{"formula": "CaCo2Ga", "sg": "R-3m, No. 166", "xc": "r²SCAN", "Co 3d orbital occupancy per atom": 7.9, "barycentre of the filled part of the Co 3d band referenced to the Fermi energy [eV]": -2.38, "Ga 4s orbital occupancy per atom": 1.4, "barycentre of the filled part of the Ga 4s band referenced to the Fermi energy [eV]": -7.08, "Ga 4p orbital occupancy per atom": 3.0, "barycentre of the filled part of the Ga 4p band referenced to the Fermi energy [eV]": -2.82}
{"formula": "NiZn2Zr", "sg": "Cmcm, No. 63", "xc": "r²SCAN", "Zr 4d orbital occupancy per atom": 3.5, "barycentre of the filled part of the Zr 4d band referenced to the Fermi energy [eV]": -2.20, "Ni 3d orbital occupancy per atom": 9.0, "barycentre of the filled part of the Ni 3d band referenced to the Fermi energy [eV]": -2.08, "Zn 3d orbital occupancy per atom": 9.9, "barycentre of the filled part of the Zn 3d band referenced to the Fermi energy [eV]": -7.37}
{"formula": "CaCuMg14O16", "sg": "Pmmm, No. 47", "xc": "r²SCAN+U", "Cu 3d orbital occupancy per atom": 9.2, "occupied Cu 3d band center relative to the valence band maximum [eV]": -3.94, "O 2p orbital occupancy per atom": 5.5, "occupied O 2p band center relative to the valence band maximum [eV]": -2.93}
{"formula": "AuF6Ir", "sg": "P-1, No. 2", "xc": "r²SCAN", "Au 5d orbital occupancy per atom": 9.3, "occupied Au 5d band center relative to the valence band maximum [eV]": -2.35, "Ir 5d orbital occupancy per atom": 6.4, "occupied Ir 5d band center relative to the valence band maximum [eV]": -3.62, "F 2p orbital occupancy per atom": 5.5, "occupied F 2p band center relative to the valence band maximum [eV]": -4.90}
{"formula": "TlYIn2Cl6", "sg": "P21/c", "xc": "r²SCAN+rVV10", "Tl 6s orbital occupancy per atom": 1.9, "occupied Tl 6s band center relative to the valence band maximum [eV]": -3.76, "Tl 6p orbital occupancy per atom": 0.7, "Y 4d orbital occupancy per atom": 1.6, "In 5s orbital occupancy per atom": 1.9, "occupied In 5s band center relative to the valence band maximum [eV]": -1.88}
{"formula": "Hf6RuSb2", "sg": "P-62m, No. 189", "xc": "r²SCAN", "Sb 5p orbital occupancy per atom": 3.6, "barycentre of the filled part of the Sb 5p band referenced to the Fermi energy [eV]": -3.94}
{"formula": "Ba2CmMoO6", "sg": "P-1, No. 2", "xc": "r²SCAN+U", "Ba 5p orbital occupancy per atom": 5.9, "occupied Ba 5p band center relative to the valence band maximum [eV]": -12.58, "per-atom curium 6d orbital population (occupied states)": 1.3, "occupied Cm 6d band center relative to the VBM [eV]": -4.04, "per-atom curium 5f orbital population (occupied states)": 7.1, "occupied Cm 5f band center relative to the VBM [eV]": -1.68}
{"formula": "FeIrNi14", "sg": "Amm2, No. 38", "xc": "r²SCAN", "Fe 3d orbital occupancy per atom": 6.6, "barycentre of the filled part of the Fe 3d band referenced to the Fermi energy [eV]": -3.58, "Ni 3d orbital occupancy per atom": 8.8, "barycentre of the filled part of the Ni 3d band referenced to the Fermi energy [eV]": -2.34, "Ir 5d orbital occupancy per atom": 8.1, "barycentre of the filled part of the Ir 5d band referenced to the Fermi energy [eV]": -3.73}
{"formula": "MgHf3Ir4", "sg": "R-3m", "xc": "r²SCAN", "Hf 5d orbital occupancy per atom": 3.0, "barycentre of the filled part of the Hf 5d band referenced to the Fermi energy [eV]": -3.90, "Ir 5d orbital occupancy per atom": 8.0, "barycentre of the filled part of the Ir 5d band referenced to the Fermi energy [eV]": -3.62}
{"formula": "Al2CPdTi3", "sg": "Fd-3m, No. 227", "xc": "r²SCAN", "C 2p orbital occupancy per atom": 3.4, "barycentre of the filled part of the C 2p band referenced to the Fermi energy [eV]": -3.24}
{"formula": "Cu4NbTi", "sg": "Immm, No. 71", "xc": "r²SCAN", "Ti 3d orbital occupancy per atom": 3.0, "barycentre of the filled part of the Ti 3d band referenced to the Fermi energy [eV]": -1.75, "Nb 4d orbital occupancy per atom": 4.6, "barycentre of the filled part of the Nb 4d band referenced to the Fermi energy [eV]": -2.29, "Cu 3d orbital occupancy per atom": 9.7, "barycentre of the filled part of the Cu 3d band referenced to the Fermi energy [eV]": -3.31}
{"formula": "InNi3Y3", "sg": "Cmcm, No. 63", "xc": "r²SCAN", "In 5p orbital occupancy per atom": 2.6, "barycentre of the filled part of the In 5p band referenced to the Fermi energy [eV]": -2.46}
{"formula": "CuNiSe2", "sg": "Pc, No. 7", "xc": "r²SCAN", "Cu 3d orbital occupancy per atom": 9.6, "barycentre of the filled part of the Cu 3d band referenced to the Fermi energy [eV]": -2.86, "Ni 3d orbital occupancy per atom": 8.7, "barycentre of the filled part of the Ni 3d band referenced to the Fermi energy [eV]": -2.14, "Se 4p orbital occupancy per atom": 4.6, "barycentre of the filled part of the Se 4p band referenced to the Fermi energy [eV]": -4.16}
{"formula": "C11H8Cl4N3ORe", "sg": "P-1, No. 2", "xc": "r²SCAN+rVV10", "Re 5d orbital occupancy per atom": 4.6, "occupied Re 5d band center relative to the valence band maximum [eV]": -4.48, "C 2p orbital occupancy per atom": 2.7, "occupied C 2p band center relative to the valence band maximum [eV]": -5.35, "O 2p orbital occupancy per atom": 4.4, "occupied O 2p band center relative to the valence band maximum [eV]": -5.14}
{"formula": "AlFeMn2", "sg": "Pmm2, No. 25", "xc": "r²SCAN", "Mn 3d orbital occupancy per atom": 5.7, "barycentre of the filled part of the Mn 3d band referenced to the Fermi energy [eV]": -2.91, "Fe 3d orbital occupancy per atom": 6.9, "barycentre of the filled part of the Fe 3d band referenced to the Fermi energy [eV]": -2.33, "Al 3p orbital occupancy per atom": 2.7, "barycentre of the filled part of the Al 3p band referenced to the Fermi energy [eV]": -3.69}
{"formula": "AgGaNSr2", "sg": "P21/m, No. 11", "xc": "r²SCAN", "N 2p orbital occupancy per atom": 4.6, "barycentre of the filled part of the N 2p band referenced to the Fermi energy [eV]": -2.70}
{"formula": "Ge13Rh4Tb3", "sg": "Pm-3n, No. 223", "xc": "r²SCAN", "Ge 4p orbital occupancy per atom": 2.6, "barycentre of the filled part of the Ge 4p band referenced to the Fermi energy [eV]": -3.55}
{"formula": "F5InNaRb", "sg": "C2/c, No. 15", "xc": "r²SCAN", "Rb 4p orbital occupancy per atom": 6.0, "occupied Rb 4p band center relative to the valence band maximum [eV]": -6.49, "In 5s orbital occupancy per atom": 0.4, "occupied In 5s band center relative to the valence band maximum [eV]": -3.68, "In 5p orbital occupancy per atom": 0.5, "occupied In 5p band center relative to the valence band maximum [eV]": -1.98}
{"formula": "CoMo2P4V", "sg": "P-3m1, No. 164", "xc": "r²SCAN", "P 3p orbital occupancy per atom": 3.5, "barycentre of the filled part of the P 3p band referenced to the Fermi energy [eV]": -4.67}
{"formula": "phenakite-type beryllium phosphorus nitride", "xc": "r²SCAN", "P 3p orbital occupancy per atom": 1.4, "occupied P 3p band center relative to the valence band maximum [eV]": -7.23, "N 2p orbital occupancy per atom": 4.3, "occupied N 2p band center relative to the valence band maximum [eV]": -4.26}
{"formula": "Bi3K3S8Zr", "sg": "R-3m, No. 166", "xc": "r²SCAN+rVV10", "K 3p orbital occupancy per atom": 6.0, "occupied K 3p band center relative to the valence band maximum [eV]": -13.12, "Bi 6s orbital occupancy per atom": 2.0, "occupied Bi 6s band center relative to the valence band maximum [eV]": -9.60, "Bi 6p orbital occupancy per atom": 2.1, "Zr 4d orbital occupancy per atom": 2.5}
{"formula": "ordered Cs1.5Rb0.5MgCl4", "sg": "P-3m1, No. 164", "xc": "r²SCAN+rVV10", "Cs 5p orbital occupancy per atom": 6.0, "occupied Cs 5p band center relative to the valence band maximum [eV]": -6.03, "Rb 4p orbital occupancy per atom": 6.0, "occupied Rb 4p band center relative to the valence band maximum [eV]": -8.25, "Cl 3p orbital occupancy per atom": 5.8, "occupied Cl 3p band center relative to the valence band maximum [eV]": -0.80}
{"formula": "B4Hf3Mo", "sg": "Pm, No. 6", "xc": "r²SCAN", "Hf 5d orbital occupancy per atom": 3.0, "barycentre of the filled part of the Hf 5d band referenced to the Fermi energy [eV]": -2.52, "Mo 4d orbital occupancy per atom": 5.1, "barycentre of the filled part of the Mo 4d band referenced to the Fermi energy [eV]": -2.47, "B 2p orbital occupancy per atom": 2.5, "barycentre of the filled part of the B 2p band referenced to the Fermi energy [eV]": -3.70}
{"formula": "C13H17ClN4O3", "sg": "P-1, No. 2", "xc": "r²SCAN+rVV10", "C 2p orbital occupancy per atom": 2.7, "occupied C 2p band center relative to the valence band maximum [eV]": -5.04, "H 1s orbital occupancy per atom": 0.7, "occupied H 1s band center relative to the valence band maximum [eV]": -5.47, "O 2p orbital occupancy per atom": 4.4, "occupied O 2p band center relative to the valence band maximum [eV]": -3.42}